{"formula": "Sn2GeTe3", "sg": "P-3m1", "case": "biaxially strained by +2% in the (11-20) plane", "xc": "DFT (PBEsol)", "strain normal to the (11-20) plane [%]": -1.315}
{"formula": "manganese selenide", "sg": "P63/mmc", "case": "biaxially strained by +2.4% in the (11-20) plane", "xc": "DFT (PBEsol)", "remark": "not the ground state", "strain normal to the (11-20) plane [%]": -1.576}
{"formula": "Zn2Sc2O5", "sg": "P63/mmc", "case": "biaxially strained by -0.75% in the (11-20) plane", "xc": "DFT (PBE)", "strain normal to the (11-20) plane [%]": 0.728}
{"formula": "Al2PAs", "sg": "R3m", "case": "-2.4% biaxial strain in the (11-20) plane", "xc": "DFT (PBEsol)", "strain normal to the (11-20) plane [%]": 1.721}
{"formula": "Cd5HgS3Te3", "sg": "P3m1", "case": "biaxially strained by +1% in the (11-20) plane", "xc": "r2SCAN meta-GGA", "strain normal to the (11-20) plane [%]": -1.098}
{"formula": "Ti5CN4", "sg": "R-3m", "case": "biaxially strained by -1% in the (11-20) plane", "xc": "DFT (PBEsol)", "strain normal to the (11-20) plane [%]": 0.633}
{"formula": "Ti2Nb3N5", "sg": "R-3m", "case": "+0.5% biaxial strain in the (11-20) plane", "xc": "DFT (PBE)", "strain normal to the (11-20) plane [%]": -0.384}
{"formula": "TaNbVN3", "sg": "P-6", "case": "biaxially strained by +1% in the (11-20) plane", "xc": "DFT (PBEsol)", "strain normal to the (11-20) plane [%]": -0.705}